We ran r2SCAN+rVV10 on NaAuSi [Imma, no. 74] and found that its formation energy is -0.14 eV per atom.